First-principles data

A lithium-for-indium substitution (Li_In) in cubic indium(III) oxide (q = 0, 6-fold coordinated In site, host In–O bond lengths 2.13–2.23 Å) was studied in r²SCAN (remark: such values missed their lab check, which had only other elements), where its mean initial-state In 3d binding energy shift of 4 atoms at 3.2 Å from the defect centre, relative to the pristine crystal equals -0.26 eV, its mean initial-state In 3d binding energy shift of 2 atoms at 3.4 Å from the defect centre, relative to the pristine crystal equals 0.17 eV and its initial-state ΔBE(In 3d) vs. defect-free crystal (single atom at r = 3.9 Å from defect center) equals -0.19 eV.